ScSbO4 [P21/c, no. 14]
functional: r²SCAN+D3(BJ)
ΔEf: -2.61 eV/atom

InZnMg3(001) surface [C2/m, no. 12], film 9.3 angstroms in thickness
functional: SCAN+rVV10
density of states within about 0.2 eV of the Fermi energy: 0.378 states/eV per atom